## stack of ZrO2 (monoclinic, (010) orientation) between TiN(001) electrodes with its oxygen content raised by 5.5 atoms/nm², N vacancy (4.3 Å into the electrode from the electrode's outer plane; nearest its centre are Ti at 2.1 Å, Ti at 2.2 Å and Ti at 2.2 Å) in a stack
PBEsol on r²SCAN geometries results
remark: atoms' shifts narrowly missed their lab check; one small model of the interface
defect-induced ΔEB(N 1s) (initial state, averaged over 3 atoms 3.1 Å from the defect center): 0.07 eV

## orthorhombic Hf0.5Zr0.5O2 sandwiched between two TiN(111) electrodes with 5.6 extra O/nm², La on Ti's site (0.3 Å outside the electrode's outer plane that the polarization points towards; nearest its centre are La at 0.0 Å, N at 2.4 Å and O at 2.4 Å) in a stack
PBEsol on r²SCAN geometries results
remark: atoms' shifts narrowly missed their lab check; one small model of the interface; the oxide has a head-to-head domain wall
defect-induced chemical shift of the nitrogen 1s binding energy (initial state, one atom, 3rd highest value among 3 environments at 2.4 Å from the defect centre): -0.51 eV
defect-induced N 1s XPS binding energy shift in the initial-state approximation for an atom located 2.4 Å from the center of the defect, ranked 2nd of the 3 types there in descending order of value: -0.42 eV
initial-state ΔBE(N 1s) due to the defect (single atom, highest ΔBE of 3 site types 2.4 Å from defect center): -0.34 eV
initial-state O 1s core-electron binding energy shift (ΔCEBE) induced by the defect on one atom lying 2.4 Å from its centre, the lower in value of 2 classes at that radius: -0.46 eV
mean defect-induced chemical shift of the oxygen 1s binding energy (initial state, 2 atoms, higher-valued of 2 environments at 2.4 Å from the defect centre): -0.31 eV
defect-induced chemical shift of the titanium 2p binding energy (initial state, one atom, 3rd highest value among 3 environments at 3.1 Å from the defect centre): -0.20 eV

## Si3N4/Al0.25Ga0.75N (polar faces), N dangling bond (backed by two Si) (charge +1; 3.4 Å into the amorphous Si3N4 from the interface at the N face (000-1) of Al0.25Ga0.75N; nearest its centre are N at 0.0 Å, N at 1.5 Å and Si at 1.8 Å) in a stack
PBEsol on HSE06 geometries results
remark: atoms' shifts narrowly missed their lab check; one small model of the interface; the defect has rebonded away from its first site
initial-state shift in the 1s binding energy of one nitrogen atom caused by the defect centered 2.7 Å away: 0.05 eV
initial-state shift in the 2p binding energy of one silicon atom caused by the defect centered 2.8 Å away: 0.38 eV
initial-state shift in the 1s binding energy of one nitrogen atom caused by the defect centered 2.8 Å away: 0.86 eV
initial-state shift in the 1s binding energy of one nitrogen atom caused by the defect centered 2.9 Å away: 0.53 eV
initial-state N 1s core-electron binding energy shift (ΔCEBE) induced by the defect on one atom lying 3.1 Å from its centre, the lower in value of 2 classes at that radius: -0.07 eV
initial-state ΔBE(N 1s) due to the defect (single atom, higher ΔBE of 2 site types 3.1 Å from defect center): 0.29 eV